formula; symmetry; system; method; remark; ⁷³Ge principal hyperfine coupling constant of smallest magnitude [MHz]; ⁷³Ge A-tensor principal component (second largest in magnitude) [MHz]; ⁷³Ge A-tensor eigenvalue of largest magnitude [MHz]
α-Ge; -; (S_Ge–V_Ge) defect complex, at the measured lattice, charge -1, spin 1/2, about Cs symmetry, nucleus: Ge with 4 Ge at 2.46 to 2.53 Å, 2.53 Å from the atom with the most spin, mean of 2 alike; HSE06; "probably depends on the cell's size; sensitive to the k-mesh; the isotropic part lacks core polarization"; -24.8; -25.6; -35.8
hexagonal La2O3; P-3m1, trigonal; (Ge_La–Ge_La) defect complex, charge +1, spin 1/2, about C1 symmetry, nucleus: Ge with 4 O at 1.75 to 1.79 Å, part of the defect, 3.76 Å from the atom with the most spin; HSE06; "this charge is never the stable one; the isotropic part lacks core polarization"; -0.20; -0.26; -0.67
monoclinic O2Zr; P21/c, monoclinic; (C_O–Ge_Zr) defect complex, charge +1, spin 1/2, on the O site with 4 Zr at a mean 2.21 Å, about C1 symmetry, nucleus: Ge with 3 O at 1.78 to 1.81 Å and 1 C at 1.90 Å, part of the defect, 1.9 Å from the atom with the most spin; HSE06; "this charge is never the stable one; the isotropic part lacks core polarization"; 26.3; 29.7; 31.1
α-Al2O3; -; (Ge_Al–Ge_Al) defect complex, charge -1, spin 1/2, about C1 symmetry, nucleus: Ge with 6 O at 1.90 to 2.14 Å, part of the defect and with the most spin; HSE06; "this charge is never the stable one; the isotropic part lacks core polarization"; -1510; -1510; -1519